Calculated properties

[HSE06 ΔSCF on r2SCAN+rVV10 geometries] α-cristobalite SiO2(101) slab with single (Q3) silanols at a coverage of 4.9 nm⁻², S atom (in HMnS; bonded to H and Mn; accepting an H bond from O) of the adsorbed product of the step O-Mn(EtCp)* + H2S → O-Mn(SH)* + EtCpH (earlier: Mn(EtCp)2 binds at O-H and loses EtCp as EtCpH), coverage 0.61 per nm² (remark: not checked against measurements; the product may have lower forms): ΔBE(S 2p3/2) vs. gas-phase H2S (reference S bonded to 2 H) = -2.83 eV
[HSE] anatase TiO2 in I4_1/amd, No. 141, nitrogen substituting for oxygen (N_O), net spin 2 μB at charge +3 and 1 μB at charge +2, in a metastable form at charge +2 (remark: one charge is never the lowest (negative U); such energies were too low in their lab check): vertical luminescence energy for conduction-band electron capture, initial defect charge +3 = 0.19 eV, E_abs for electron photoemission to the conduction band from q = +2 (vertical) = 2.95 eV
[r2SCAN+rVV10] bare, unpassivated (001) surface of the C54 polymorph of TiSi2, Si atom (bonded to H and 3 N) of intact adsorbed SiH(NMe2)3, coverage 0.64 per nm² (remark: the thin slab distorts; the surface is metastable, as it has a lower form): bond distance R(Si–H) = 1.52 Å, minimum Si–N bond length = 1.70 Å, longest Si–N bond = 1.72 Å, z − z(top heavy atom of the adsorbate-free surface) = 3.3 Å
[r²SCAN] C on O's site with added H near the interface of amorphous Al2O3 on amorphous InGaZnO4, 1.2 Å into the amorphous InGaZnO4 from interface 1 (remark: one site in one model; one charge is only metastable; the glass itself may hold the carrier; its depth differs with its charge; the same calculation in HSE06 missed its lab check): thermodynamic transition level ε(0/-1) relative to the valence band maximum of amorphous InGaZnO4 = 1.87 eV
[HSE] C in Fd-3m, No. 227, palladium substitutional (Pd_C), charge +1, spin 1/2, about C3v symmetry, nucleus: C with 3 C at 1.48 to 1.51 Å and 1 Pd at 1.85 Å, 3.11 Å from the atom with the most spin, mean of 3 alike: ¹³C isotropic hyperfine parameter a_iso = 2.87 MHz, ¹³C anisotropic hyperfine parameter b (A∥ = a + 2b) = 3.59 MHz, local spin population from Voronoi analysis = 0.029 electrons, s contribution to the site's PAW-sphere spin magnetisation = 0.001 electrons, PAW-sphere p spin population of the atom = 0.014 electrons
[HSE] monoclinic ZrO2 in P21/c, Sr on Zr's site next to Ta on Zr's site, charge -2, spin 1/2, about C1 symmetry, nucleus: Zr with 7 O at 2.06 to 2.27 Å, 3.42 Å from the atom with the most spin (remark: hardly checked against measurements for such a metal; the isotropic part is numerically unsure by about 3 MHz; the isotropic part lacks core polarization): ⁹¹Zr hyperfine interaction tensor eigenvalue closest to zero = -10.1 MHz, ⁹¹Zr principal hyperfine coupling constant of intermediate magnitude = -11.2 MHz, ⁹¹Zr principal hyperfine coupling constant of largest magnitude = -11.9 MHz
[LAK on r2SCAN geometries] non-crystalline In–Ga–Zn oxide with [In]:[Ga]:[Zn] = 3:2:1, O atom (bonded to 2 In and 1 Ga; 2.79 Å from the defect) at an O vacancy holding one H (charge -1; as H on metal; the missing O was bonded to 2 In and 1 Ga; nearest metals Ga at 1.9 Å, In at 2.3 Å, In at 2.3 Å, In at 3.3 Å and In at 3.5 Å) (remark: such values missed their lab check; a learned potential made the glass; it may ionize in a larger cell; metals trap two of the electrons, and in HSE06 such forms are almost never as stable as charge +1): electric quadrupole coupling constant C_Q of the O-17 nucleus = 4.30 MHz
[harmonic transition-state theory on rev-vdW-DF2] SiClI_ad → SiCl_ad + I_ad on the (010) facet of ScSi terminated by both Sc and Si (axis lengths c < a < b) (remark: this method missed its lab check on barriers): base-10 logarithm of the forward reaction rate constant in s⁻¹ at 200 °C = 10.4, base-10 logarithm of the forward reaction rate constant in s⁻¹ at 300 °C = 10.8, base-10 logarithm of the forward reaction rate constant in s⁻¹ at 400 °C = 11.1
[r2SCAN on HSE06 geometries] alpha-Al2O3, gold in an interstitial position (Au_i), charge 0, spin 1/2, about C1 symmetry, nucleus: O with 3 Al at 1.82 to 1.99 Å and 1 Au at 2.13 Å, 2.13 Å from the atom with the most spin (remark: this charge is never the stable one): electric quadrupole interaction constant eQV_zz/h of O-17 = 2.64 MHz, local spin population from Voronoi analysis = 0.132 electrons
[rev-vdW-DF2] reaction 1/2 [RhCl(CO)2]2(g) + 1/2 H2O2(g) → Rh(s) + 2 CO(g) + 1/2 O2(g) + HCl(g) (remark: this method missed its lab check, putting depositions too far uphill): reaction energy (electronic) = 2.37 eV, thermodynamic driving force as ΔG of reaction at 200 °C, each gas at 1 bar = 0.50 eV, thermodynamic driving force as ΔG of reaction at 300 °C, each gas at 1 bar = 0.16 eV, thermodynamic driving force as ΔG of reaction at 400 °C, each gas at 1 bar = -0.17 eV
[G0W0@ωB97X-D3(BJ)//ωB97X-D3(BJ)] gaseous ScI, name: scandium monoiodide (remark: not checked against measurements; a ground state's spin is unsure): E_B of occupied level 1 (numbered from the HOMO, degenerate levels grouped) = 6.6 eV, E_B of occupied level 2 (numbered from the HOMO, degenerate levels grouped) = 7.0 eV, E_B of occupied level 3 (numbered from the HOMO, degenerate levels grouped) = 9.3 eV, E_B of occupied level 4 (numbered from the HOMO, degenerate levels grouped) = 10.2 eV, E_B of occupied level 5 (numbered from the HOMO, degenerate levels grouped) = 19.8 eV, E_B of occupied level 6 (numbered from the HOMO, degenerate levels grouped) = 37.5 eV
[rev-vdW-DF2] SnS2-supported PtSSe layer (S-Pt-Se bottom to top) in the registry halfway between AbC AbC and AbC BcA, sites lettered from the bottom, anions in capitals, strained to a common lattice (remark: not checked against measurements; sensitive to the choice of valence shells): relative stacking energy (AbC AbC taken as zero) = 30.38 meV per unit cell, interlayer spacing d (between the facing atomic planes) = 2.951 Å